DFT results

With ωB97M-V/SMD//B3LYP-D4 with 12 explicit outer waters, we obtain for ligand exchange in water ([Au(H₂O)₂]⁺ + CH₂N₅⁻ ⇄ [Au(CH₂N₅)(H₂O)] + H₂O) (ligand, in any protonation state: 5-aminotetrazolate) (remark: this method missed its lab check; the method's mean absolute error on like measurements is 1.8 log units) a log10 of the binding constant at 25 °C of 13.7 and a standard Gibbs energy of reaction at 25 °C of -78.4 kJ/mol.

Calculations on calcium- and tin-codoped wurtzite AlN, with 12.5% and 12.5% of cation sites occupied, respectively (cell and ions relaxed to zero stress, one Al₃₆Ca₆Sn₆N₄₈ SQS cell, single ferroelectric domain) with r2SCAN+rVV10 (remark: not checked against measurements) yield an elastic constant C11 of 310 GPa, an elastic constant C12 of 128 GPa, an elastic constant C13 of 106 GPa, an elastic constant C33 of 286 GPa and an elastic constant C44 of 91 GPa.

With PBEsol ΔSCF on r2SCAN+rVV10 geometries, we obtain for an O atom (bonded to O and Si of the surface) of reacted atomic O (turned into HO2 (with OH from the slab, on Si)) on α-cristobalite SiO₂(101) with 4.9 Q³ silanols/nm² (θ = 0.61 nm⁻²) (remark: its lab check passed, but had no case like this; other products may be lower; less sure, as electrons probably drifted into a level that the hole pulls down) a core-level O 1s binding energy (from the vacuum level of the adsorbate-free surface, calibrated to one measured line) of 539.27 eV and a core-level O 1s binding-energy shift (relative to the substrate's own line) of 1.33 eV.

With HSE06-D3(BJ)//r2SCAN+rVV10, we obtain for the reaction O-H* + Ru(chd)(CO)3 → O-Ru(CO)3(chd·H)* (Ru(chd)(CO)3 = tricarbonyl(1,3-cyclohexadiene)ruthenium) on amorphous HfO₂ film surface with an areal OH density of 6.7/nm² (1.19 nm² supercell) (remark: not checked against measurements; includes a surface proton's move; one patch of a glass that a learned potential made) a reaction energy (from the separated reactants to the adsorbed products) of 0.62 eV.

Calculations on boron in an interstitial position (Bᵢ) in Si (at the lowest point of the migration energy curve) with PBEsol (remark: the same calculation in r2SCAN missed its lab check) yield a relaxation volume (charge -1, Fermi level at the valence band top) of -1.1 Å³ and a relaxation volume (charge -1, Fermi level at the conduction band bottom) of 1.9 Å³.

With r2SCAN-D4//PBE0-D3(BJ), we obtain for the gas-phase reaction V(vinyl)4 → VH(vinyl)3 + C2H2 (remark: not checked against measurements) a reaction enthalpy at 298 K of 184.5 kJ/mol.

With scalar-relativistic r2SCAN, we obtain for the He–Cu pair (neutral atoms, isolated) (sign convention: + for a positive Cu end, state: lowest found) a dipole moment (0.05 Å apart) of -0.34 D, a dipole moment (0.07 Å apart) of -0.46 D, a dipole moment (0.1 Å apart) of -0.54 D, a dipole moment (0.125 Å apart) of -0.56 D, a dipole moment (0.15 Å apart) of -0.57 D and a dipole moment (0.2 Å apart) of -0.63 D.

With r²SCAN, we obtain for a Ga atom (bonded to 4 O; 3.71 Å from the defect) at an O vacancy holding one H (charge +1; as H on metal; the missing O was bonded to 4 In; nearest metals In at 2.1 Å, In at 2.2 Å, In at 2.3 Å, Ga at 3.3 Å and In at 3.6 Å) in amorphous In-Ga oxide (In:Ga = 1:2) (remark: not checked against measurements; a learned potential made the glass; without the cell's charged background, about 0.2 eV higher per unit of positive charge; with the core hole its sign may differ) an initial-state Ga 1s binding-energy shift (relative to its element's mean in the defect-free film) of -0.01 eV and an initial-state Ga 1s binding-energy shift (relative to the same atom without the defect) of 0.07 eV.

Calculations on an O atom (bonded to 2 In and 2 Zn; 3.50 Å from the defect) at an O vacancy holding one H (charge +1; as H on metal; the missing O was bonded to 2 In, 1 Ga and 1 Zn; nearest metals Ga at 1.8 Å, Zn at 2.0 Å, In at 2.5 Å, In at 3.1 Å and In at 3.7 Å) in amorphous InGaZnO₄ with a low mass density of 5.24 g cm⁻³ with HSE06 on r2SCAN geometries (remark: such values missed their lab check; a learned potential made the glass; the sign means little, as η is near 1) yield a quadrupole coupling C_Q of ¹⁷O of 1.33 MHz.

With rev-vdW-DF2, we obtain for NH₃ adsorbed on the Mo(110)(2×1)-O surface with O in threefold hollows at 1/2 ML (undissociated, 0.89 molecules/nm²) a shortest bond from adsorbate N to surface Mo of 2.31 Å.

Calculations on the gas-phase ligand exchange Rh(acac)(cod) + Si2H6 → RhH(cod) + CH3C(O)CHC(CH3)OSiH2SiH3 (acac: acetylacetonate, cod: 1,5-cyclooctadiene) with PBE0-D3(BJ)//ωB97X-D3(BJ) (remark: not checked against measurements) yield a reaction enthalpy at 298 K of 146.8 kJ/mol.

Calculations on a rearranged OH-bearing amorphous Al₂O₃ surface at an adsorbed HF coverage of 0.9 nm⁻² (1.11 nm² surface cell) with r2SCAN+rVV10 (remark: a rebuilt layer, which a real surface needn't reach; from a provisional projection; one patch of a glass that a learned potential made) yield a mean F-Al ICOHP (added F bonded to 1 Al) of -7.59 eV and a mean F-Al bond order ICOBI (added F bonded to 1 Al) of 0.63.

With LAK on r2SCAN geometries, we obtain for a Ga atom (neighbours O at 1.82, 1.86 and 1.93 Å; H at 1.55 Å; nearest metal Ga at 3.20 Å; 1.55 Å from the defect) at an O vacancy holding one H (charge -1; as H on metal; the missing O was bonded to 2 Ga and 1 Zn; nearest metals Zn at 1.2 Å, Ga at 1.8 Å, Ga at 2.2 Å, Zn at 3.1 Å and Zn at 3.6 Å) in non-crystalline In–Ga–Zn oxide with [In]:[Ga]:[Zn] = 1:3:2 (remark: such values missed their lab check; a learned potential made the glass; metals trap two of the electrons, and in HSE06 such forms are almost never as stable as charge +1; includes a lasting rearrangement of the glass; the sign means little, as η is near 1) a quadrupole coupling C_Q of ⁷¹Ga of -28.5 MHz and a field-gradient asymmetry η of 0.90.

With LAK on r2SCAN geometries, we obtain for an O atom (bonded to 2 In and 2 Zn; 3.06 Å from the defect) at an O vacancy holding one H (charge -1; as H on metal; the missing O was bonded to 2 In and 1 Zn; nearest metals In at 1.7 Å, In at 2.1 Å, Zn at 2.1 Å, In at 3.4 Å and In at 3.5 Å) in amorphous In-Ga-Zn oxide (In:Ga:Zn = 4:2:3) (remark: such values missed their lab check; a learned potential made the glass; metals trap two of the electrons, and in HSE06 such forms are almost never as stable as charge +1) a quadrupole coupling C_Q of ¹⁷O of 1.70 MHz.

With RPBE on r2SCAN geometries, we obtain for 1/3[-12-10](10-10) slip in hexagonal Ti in P6₃/mmc, #194 (εxx = εyy = −2%, with x and y in the plane) (remark: not checked against measurements; the true top may lie between two points) a unstable stacking fault energy (relaxed only along the normal) of 185 mJ/m².

With optB86b-vdW on r2SCAN geometries, we obtain for copper on a lattice site (Cu_W) in cubic W in Pm-3n, #223 (energetically preferred site among the inequivalent ones) (remark: not checked against measurements) a solution energy (against bulk Cu) of 1.13 eV.